Calculated properties

Q: What does PBE0 give for Ta incorporated on the Hf sublattice in hafnium(IV) oxide [Pca2_1, No. 29] (remark: some electrons of Ta_Hf(-3) may be the host's own)?
A: The transition level above valence band (-1/-3) is 5.73 eV.

Q: What does r2SCAN meta-GGA give for Ni_i migration in gallium mononitride (neutral)?
A: The migration barrier (within the (0 0 1) plane) is 0.91 eV and the upper bound on the migration barrier (in all three dimensions) is 1.88 eV.

Q: What does r2SCAN+rVV10 give for Ta3SCl7 [Cm, No. 8]?
A: The layer spacing in the crystal is 6.05 Å and the shortest contact between layers is 3.40 Å.

Task: estimate the r2SCAN with HSE06 band edges result for the H interstitial in Be2SnGeP4 [I-4, No. 82].
Answer: zero phonon line (hole capture at charge -1) 1.13 eV, relaxation energy (hole capture at charge -1) 0.42 eV, mean phonon energy (hole capture at charge -1) 35 meV, lower bound on the Huang Rhys factor (hole capture at charge -1) 12.0, classical barrier to nonradiative capture (hole capture at charge -1) 0.30 eV and emission peak if radiative (hole capture at charge -1) 0.71 eV

Task: estimate the HSE06 hybrid DFT result for a native Zn interstitial in RbZnBe3F9 [P-6c2, No. 188] (remark: further charges may be stable).
Answer: transition level above valence band (+2/0) 4.81 eV and transition level below conduction band (+2/0) 3.99 eV

Task: estimate the DD-RSH-CAM result for a Cu-on-Ga antisite in chalcopyrite CGSe.
Answer: zero phonon line (hole capture at charge -2) 1.58 eV, relaxation energy (hole capture at charge -2) 0.16 eV, mean phonon energy (hole capture at charge -2) 24 meV, lower bound on the Huang Rhys factor (hole capture at charge -2) 6.7, classical barrier to nonradiative capture (hole capture at charge -2) 3.12 eV and emission peak if radiative (hole capture at charge -2) 1.42 eV

Task: estimate the HSE06 hybrid DFT result for KSrPS4 (210) [Pnma, No. 62] (K termination above S, from the bulk band edges).
Answer: ionization potential 5.66 eV

Task: estimate the r2SCAN meta-GGA result for PuCoAl (011) [Amm2, No. 38] (Pu termination above Co, Al and PuCoAl).
Answer: outer atoms move out from slab middle (Pu) -0.21 Å

Task: estimate the r2SCAN meta-GGA result for the (001) surface of CeCu2Ge2 [I4/mmm] (ending in half a plane of Ce over Ge).
Answer: moment within spheres of topmost atoms (Ce) 0.99 μB

Task: estimate the r2SCAN meta-GGA result for TaNi4Pd (100) [F-43m, No. 216] (Pd termination above 2 Ni).
Answer: work function 4.83 eV

Task: estimate the r2SCAN meta-GGA result for Sc3Co2Si4 (001) [C2/m, No. 12] (Si termination above Sc and, on the other side, Sc termination above Co).
Answer: mean surface energy 1.51 J/m² and mean tensile surface stress averaged over directions 1.8 N/m

Q: What does HSE06 hybrid DFT give for Rb2In3 (102) [I4/mmm, No. 139] (RbIn2 termination above Rb2In2, from the bulk band edges)?
A: The ionization potential is 2.08 eV.

Q: What does r2SCAN+rVV10 give for ErTmGeI2 [R3m, No. 160]?
A: The volume is 31.2 Å³/atom.

Q: What does r2SCAN with HSE06 band edges give for a vacant Ir site in IrPS [P2_13, No. 198] (at the defect's most favorable μ limit) (remark: further charges may be stable)?
A: The formation energy with Fermi level at valence band top (charge -3) is 8.67 eV.

Task: estimate the r2SCAN with HSE06 band edges result for N on O's site in β-Y2Si2O7 [C2/m] (site 2c at 0 0 0.5).
Answer: transition level above valence band (+1/0) 1.42 eV, transition level below conduction band (+1/0) 5.17 eV, transition level above valence band (0/-1) 2.83 eV and transition level below conduction band (0/-1) 3.77 eV

Q: What does r2SCAN with HSE06 band edges give for PbCl2-type calcium difluoride (remark: only lower bounds)?
A: The p type limit above valence band is 0.38 eV and the n type limit below conduction band is 1.20 eV.